W$_2$NCl$_8$ (P$\bar{1}$) by r²SCAN+rVV10 -> formation energy -1.08 eV/atom
Mn$_3$SeS$_2$ (Cmcm) by HSE06 -> calculated band gap 2.34 eV
AlSiP$_3$ (Pnma) by HSE06 -> calculated band gap 0.87 eV
MgBe3O4 (P63mc) by r²SCAN -> formation energy -2.87 eV/atom
BaRhN (P6$_3$/mmc), non-spin-polarized by r²SCAN+rVV10 -> density 5.53 g/cm³, cohesive energy 4.85 eV/atom, states at Fermi level 0.138 per eV per atom
HfPdGa (P-6m2) by PBE -> shear modulus 51 GPa, Young's modulus 137 GPa
Fe3W7N12 (C2/m) by PBEsol -> formation energy -0.47 eV/atom
Ti2Ga2Al3Ge (C222) by r²SCAN -> net magnetic moment 0.00 μB/atom
Cu2AlTe2I (I-4m2) by r²SCANh -> net magnetic moment 0.00 μB/atom
BaHgO$_2$ (P$\bar{3}$1m) by HSEsol -> net magnetic moment 0.00 μB/atom
Cs$_2$PtAt$_6$ (Fm$\bar{3}$m) by r²SCAN+rVV10 -> volume 43.1 Å³/atom
Ba$_4$Mg$_3$(CO$_3$)$_6$(C$_2$O$_4$) (P$\bar{1}$) by PBE0 -> calculated band gap 5.60 eV
Fe$_2$VO$_4$ (Imma) by r²SCAN+U -> lead of parallel spins with both orders on one structure -152.1 meV per magnetic atom, change of the lead of parallel spins for each 1% more volume 4.90 meV per magnetic atom, excess volume of parallel spins over the opposed order 1.54 %, size of the moments with parallel spins over that in the opposed order 1.04
HgAl$_2$PoTe$_3$ (Cm) by r²SCAN+rVV10 -> formation energy -0.36 eV/atom
D019 MoRh$_3$ (P6$_3$/mmc) by r²SCAN -> density 12.00 g/cm³, energy above competing phases -45 meV/atom, cohesive energy 5.75 eV/atom, states at Fermi level 0.84 per eV per atom
Os$_2$VSi (Fm$\bar{3}$m) by PBE -> volume 13.3 Å³/atom